First-principles data

Compound & Space group & Case & Method & Remark & Result \\
\hline
Zn3CdSn8 & Pm-3m & - & HISS & - & calculated band-gap energy 0.0 eV \\
Ta$_{2}$W$_{4}$Mo & No. 166 & - & PET-MAD-S 1.6 (machine-learned potential) & - & volume per atom 16 A^3/atom \\
LiCaCoH$_{6}$ & No. 216 & - & DFT (PBEsol) & - & enthalpy of formation -0.5 eV/atom \\
ScHf4Ti & Amm2 & -1.2% biaxial strain in the (100) plane & DFT (PBEsol) & - & calculated band-gap energy 0.0 eV \\
Zn$_{2}$Si$_{2}$AsP$_{3}$ & No. 5 & - & r2SCAN meta-GGA & - & volume per atom 20 A^3/atom \\
BaSnTeO$_{6}$ & No. 188 & - & DFT (PBEsol) & - & static dielectric constant κ 10 \\
SrRhP & P63/mmc & - & r2SCAN meta-GGA & - & volume per atom 21 A^3/atom \\
Sn$_{2}$PtS$_{4}$Se$_{2}$ & No. 12 & - & PET-MAD-S 1.6+D3(BJ) (machine-learned potential) & without LO-TO splitting & highest Γ-point phonon frequency 315 cm^-1 \\